First-principles data

Task: estimate the GGA-PBE result for ordered MnS₀.₅Te₀.₅ [Cm, no. 8].
Answer: largest local spin magnetic moment μ_spin 4.380 Bohr magnetons

Task: estimate the GGA-PBE result for a sheet of Sn2PtS4Se2 (-1.6% biaxial strain in its plane).
Answer: energy difference ΔE with respect to the unstrained lattice 5.721 meV/atom and avg. in-plane σ_2D (tension > 0) -1.486 N/m